Simulation summary

Task: estimate the transition-state theory on rev-vdW-DF2//r²SCAN+rVV10 result for the reaction O-H* + MoO2Br2 → O-MoO2Br* + HBr on amorphous SiO2 with 4.1 OH/nm² (1.45 nm² cell, gas at 10 Pa) (remark: this method missed its lab check on sticking probabilities; one patch of a glass that a learned potential made; the slab has a lower form).
Answer: Arrhenius Ea of the reaction from the adsorbed state at 250 °C 0.85 eV, log10[k(250 °C)/s⁻¹] for the adsorbed precursor state reacting 4.4, log10 of the reverse rate constant in s⁻¹ at 250 °C 9.5 and log10 of the reaction probability per surface collision at 250 °C -6.5